Computed values

Compound	Symmetry	System	Method	Remark	Isotropic component of the ⁹¹Zr hyperfine tensor [MHz]
monoclinic ZrO2	P21/c	Ga on Zr's site next to a vacancy of O, charge 0, spin 1/2, on the O site with 3 Zr at a mean 2.09 Å, about C1 symmetry, nucleus: Zr with 7 O at 2.06 to 2.29 Å, 3.4 Å from the atom with the most spin	r²SCAN on HSE06 geometries	hardly checked against measurements for such a metal; this charge is never the stable one; much of the isotropic part may be the PAW potential's error; the isotropic part is numerically unsure by about 3 MHz; the orbital term is left out, and may be large; the isotropic part lacks core polarization; in a test radical the isotropic part was over 25% off the all-electron value	-8.62
monoclinic hafnium oxide	-	Zr substitutional on Hf paired with a Mg substitutional on Hf, charge -1, spin 1/2, about C1 symmetry, nucleus: Zr with 7 O at 1.97 to 2.32 Å, part of the defect, 4.33 Å from the atom with the most spin	HSE	this charge is never the stable one; the isotropic part is numerically unsure by about 3 MHz; the isotropic part lacks core polarization	-0.52
ordered Hf₀.₅Zr₀.₅O₂	No. 7	Y substitutional on Hf paired with a Ta substitutional on Hf, polar orthorhombic phase, Hf and Zr in alternate (001) planes, charge +1, spin 1/2, about C1 symmetry, nucleus: Zr with 7 O at 2.04 to 2.26 Å, 3.13 Å from the atom with the most spin	r²SCAN on HSE06 geometries	a lower, rearranged state exists; the isotropic part is numerically unsure by about 3 MHz; the isotropic part lacks core polarization; in a test radical the isotropic part was over 25% off the all-electron value	4.31
zircon-type ZrSiO₄	-	Y substitutional on Zr paired with a P substitutional on Si, charge +1, spin 1/2, about Cs symmetry, nucleus: Zr with 8 O at 2.06 to 2.28 Å, 2.28 Å from the atom with the most spin	HSE	the isotropic part is numerically unsure by about 3 MHz; the isotropic part lacks core polarization	6.76